Calculated properties

B4 OZn, Li incorporated on the Zn sublattice complexed with the Li interstitial, charge 0, Cs symmetry, local vibrational mode: the 3rd highest of 8, mostly of atoms other than the defect's Li and Li | r2SCAN (remark: the structure may be metastable in r2SCAN; may lie within the host's longitudinal optical band) | squared amplitude of the normalised mass-weighted eigenvector on one O atom at a distance of 1.82 Å from the defect Li: 0.25 | squared amplitude of the normalised mass-weighted eigenvector on one O atom at a distance of 1.81 Å from the defect Li: 0.15 | fraction of the mode's kinetic energy on the defect Li atom that is farther from its nearest O: 0.05 | mode kinetic energy fraction on the defect Li with the shorter nearest-neighbor Li–O distance: 0.04 | mode kinetic energy fraction on O at 1.95 Å from the defect Li atom (higher value of 2 such neighbors): 0.04 | proportion of the vibrational mode's kinetic energy carried by an O neighbour 1.95 Å away from the Li of the defect (lesser share of 2 such neighbours): 0.02
ordered Mg₀.₇₅Cd₀.₂₅Te in P4̄3m, vanadium incorporated on the Cd sublattice, chemically ordered alloy | DD-RSH-CAM (remark: this method missed its lab check) | most positive stable charge state: 1 e | lowest stable net charge: 0.00 e
hexagonal La2O3 in P-3m1, vanadium (V, which isn't a vacancy) on La's site, net spin 0 μB at charge +2 and 1 μB at charge +1 | DD-r2SCAN + one-dimensional multiphonon theory with HSE06 coupling (remark: from an extrapolated curve; other routes probably dominate; depends on where the coupling is taken; such values missed their lab check badly, and real capture can be far faster) | direct multiphonon-emission cross section for conduction-band electron capture at 300 K, q = +2: 2.5e-20 cm²
Al₂Cu in I4/mcm, free-standing 1.1 nm thick (100) film, 11-atomic-layer slab with two Al-terminated surfaces, each cleaved 1.09 Å above the underlying Al layer, top side carrying an ordered Cl adlayer of 3.5 × 10¹⁴ atoms/cm² | r2SCAN (remark: not checked against measurements; partly reconstructed from the ideal cut) | energy of adsorption per chlorine atom from 1/2 Cl₂, negative when bound, neglecting zero-point vibrations: -2.69 eV
(La, Nb):ZrO₂, antipolar orthorhombic Pbca, La/(all cations) = 6.25%, Nb/(all cations) = 6.25%, εxx = εyy = -2% referred to the polar phase's (001) plane, this phase's own lowest-energy orientation, one SQS realization, Zr₂₈La₂Nb₂O₆₄ | r2SCAN+rVV10 | volume per cation site: 34.22 Å3 | (σxx + σyy)/2 with z along the plane normal, tensile positive: 0.2 GPa
SiO₂ on (001)-oriented Si, Si dangling bond (backed by three Si) (charge 0; spin moment 1 μB; 0.8 Å into the Si from the interface; nearest its centre are Si at 0.0 Å, Si at 2.3 Å and Si at 2.3 Å) in a stack | PBEsol on HSE06 geometries (remark: atoms' shifts narrowly missed their lab check; one small model of the interface) | defect-induced Si 2p BE shift in the initial-state approximation (one atom, 0.0 Å from the defect center): 0.20 eV | average initial-state Si 2p BE shift due to the defect for 2 atoms 2.3 Å from its center: 0.03 eV | defect-induced Si 2p BE shift in the initial-state approximation (one atom, 2.4 Å from the defect center): 0.06 eV | defect-induced Si 2p BE shift in the initial-state approximation (one atom, 3.4 Å from the defect center): 0.05 eV | defect-induced Si 2p BE shift in the initial-state approximation (one atom, 3.5 Å from the defect center): 0.03 eV | defect-induced O 1s BE shift in the initial-state approximation (one atom, 3.5 Å from the defect center): 0.01 eV
gas-phase dissociative electron attachment e⁻ + ScPhCl2 → ScCl2 + Ph⁻ | B2GP-PLYP-D3(BJ)//ωB97X-D3(BJ) (remark: not checked against measurements) | 0 K thermochemical threshold energy: 2.63 eV
wurtzite GaN in P63mc, In on Ga's site next to Mn on Ga's site, charge -1, spin 5/2, about Cs symmetry, nucleus: N with 2 Ga at 1.88 to 1.89 Å, 1 Mn at 2.06 Å and 1 In at 2.08 Å, 2.06 Å from the atom with the most spin | HSE06 | net p-electron spin within the atom's projector augmented-wave sphere: 0.021 electrons
wurtzite CdS, Rh incorporated on the Cd sublattice | DD-RSH-CAM | Rh–S nearest-neighbour bond length for charge +2: 2.24 Å | off-center distance of the Rh dopant, charge state +2: 0.09 Å | Rh–S nearest-neighbour bond length for charge +1: 2.31 Å | off-center distance of the Rh dopant, charge state +1: 0.03 Å | Rh–S nearest-neighbour bond length for charge 0: 2.44 Å | off-center distance of the Rh dopant, charge state 0: 0.01 Å
the reaction ScCp3* → Sc(cyclo[CCHCHCHCH])Cp2* + H* on Sc/Si-terminated ScSi(010) (axes c < a < b) | RPBE//rev-vdW-DF2 (remark: this method puts whole depositions too far uphill; an adsorbate's ring lies on the surface, and has nearly left its metal) | energy of reaction with all species adsorbed separately: -0.37 eV
gas-phase electron-impact dissociative ionization Cr(C₂H₄)(CO)₅ + e⁻ → CO⁺ + Cr(C₂H₄)(CO)₄ + 2e⁻ | r2SCAN-D4//ωB97X-D3(BJ) (remark: not checked against measurements) | 0 K thermochemical threshold energy: 15.42 eV
reaction Al(C2H5)2(Cp)* → Al(C2H5)2* + (Cp)* on Al-terminated Ni2Al3(10-11) | r2SCAN+rVV10//rev-vdW-DF2 (remark: the same calculation in rev-vdW-DF2 missed its lab check; an adsorbate's ring lies on the surface, and has nearly left its metal; the barrier may be too low, as DFT didn't follow the whole path) | activation barrier relative to the adsorbed reactant: 0.15 eV
lone Ga ad-atom on Al(100) | r2SCAN+rVV10 | energy change on swapping places with a surface atom: 0.343 eV
a-InGaO (In:Ga = 1:5), H atom (of a hydroxyl; nearest O at 0.991 and 1.78 Å; its O has Ga at 2.00 Å (which has 5 O), In at 2.22 Å (6 O), In at 2.32 Å (5 O)) at interstitial H (charge +1; as a hydroxyl; nearest metals Ga at 2.5 Å, Ga at 2.6 Å, In at 2.8 Å, Ga at 2.8 Å and In at 2.9 Å) | HSE06 on r2SCAN geometries (remark: such values missed their lab check, which had only other elements; a learned potential made the glass) | NQCC C_Q for ²H: 0.219 MHz | EFG tensor asymmetry: 0.05
gaseous PdCp, name: (cyclopentadienyl)palladium | binary-encounter-Bethe (BEB) theory on G0W0 levels//ωB97X-D3(BJ) (remark: not checked against measurements; a structure keeps a stray imaginary mode) | total EI cross section (50 eV): 19.5 Å² | total EI cross section (70 eV): 20.3 Å² | total EI cross section (100 eV): 19.7 Å² | total EI cross section (200 eV): 15.7 Å² | total EI cross section (500 eV): 9.34 Å² | total EI cross section (1000 eV): 5.69 Å²
reaction O₃* → O₂* + O* on Ru(101̄5) precovered with 2.2 TMM per nm², 1.35 nm² cell, tmm: trimethylenemethane | rev-vdW-DF2 (remark: this method missed its lab check on clean surfaces' barriers; an adsorbed state may be short-lived; it may split as it lands; the layer has a lower arrangement that the search missed; the layer rearranges into a higher form than its reference, and a lower one may exist; the search may have missed a lower arrangement of the layer; the barrier may be far too high, as the top wasn't joined to the reactant; no saddle, as the path falls straight to the products; further bonds break past the saddle) | top of the proposed energy profile, referenced to the adsorbed reactant: 0.62 eV
amorphous In₂O₃, O atom (bonded to 3 In at 2.05 to 2.15 Å) (the higher in coupling of 2 such), defect-free, melt-quenched sample 7 | r2SCAN with semicore states (remark: such values missed their lab check; a learned potential made the glass) | ¹⁷O quadrupole coupling constant (C_Q): 5.44 MHz
AlSc in Pm3̄m, free-standing 1.08 nm diameter [100] nanowire, modeled as a periodic Al₈Sc₈ cell of 16 atoms | RPBE on rescaled r2SCAN geometries (remark: functionals differ widely on its moments; its moments gain little, and may vanish with more k-points) | maximum atomic magnetic moment: 0.00 Bohr magnetons
a-GaZnO (Ga:Zn = 5:1), Ga atom (neighbours O at 1.86, 1.89 and 1.95 Å; nearest metal Ga at 3.07 Å; 1.87 Å from the defect) with the most spin in its sphere at an O vacancy (charge +1; the missing O was bonded to 3 Ga; nearest metals Ga at 1.9 Å, Ga at 2.1 Å, Ga at 2.9 Å, Ga at 3.0 Å and Zn at 3.5 Å) | r2SCAN (remark: a learned potential made the glass; this form is never the stable one in HSE06) | atomic s spin population ρs in the PAW sphere: 0.135 electrons | α minus β p-electron population in the atom's PAW sphere: 0.111 electrons | d-orbital spin population in the atom's PAW sphere: 0.004 electrons
V_O near an interface of ZrO₂/SiO₂/Si(001), d = 4.7 Å on the amorphous ZrO₂ side of interface 3 (second SiO₂/ZrO₂ interface), coordinated by 3 Zr | HSE06 (remark: one site in one model; one charge is only metastable; the defect moves or rebonds away from this site; a lower structure may be missing; this method missed its lab check; includes rebonding) | ΔQ (+2/+1): 12.9 amu^½ Å
C-type O₃Y₂, F incorporated on the O sublattice complexed with Ge incorporated on the Y sublattice, charge -2, on the Y site with 6 O at 2.25 to 2.33 Å, atom: F with 3 Y at 2.20 to 2.38 Å and 4 O at 2.75 to 2.82 Å, part of the defect | HSE06 ΔSCF on r2SCAN geometries (remark: such values missed their lab check, which had only other elements) | F 1s core-level shift with respect to F_O in the +1 charge state: -1.89 eV
the gas-phase protolysis Ru(Me-amd)2(CO)2 + (CH3)2NNH2 → Ru(CH3N(CH3)NH)(Me-amd)(CO)2 + HMe-amd, HMe-amd: N,N'-dimethylacetamidine, Me-amd: N,N'-dimethylacetamidinate | PBE0-D3(BJ)//ωB97X-D3(BJ) (remark: the same calculation in ωB97M-V missed its lab check on activation energies; the saddle lies below the separated products) | activation enthalpy at 298 K relative to the separated reactants on the singlet surface: -34.7 kJ mol⁻¹
hydroxylated monoclinic HfO2(001), with 7.6 bridging OH per nm², band of the O-H stretch of hydrogen-bonded OH bonded to two Hf (the lower in wavenumber of 2 such; one mode per cell) at the reacting site after the step O-H* + O-HfCl3* → (O)2HfCl2* + HCl (earlier: HfCl4 binds at O-H and loses Cl as HCl; one surface proton had also moved), 1.1 nm² cell | r2SCAN+rVV10 (remark: not checked against measurements; the product may have lower forms) | out-of-plane IR intensity per cell: 1.2 km/mol
vapor-phase conversion of Sn(CH₃)Cl₃ and Al(CH₃)₃ into Sn(CH₃)₂Cl₂ and Al(CH₃)₂Cl by exchange of ligands | CCSD(T)//ωB97X-D3(BJ) (remark: not checked against measurements) | heat of reaction ΔH at 298 K: -87.4 kJ mol⁻¹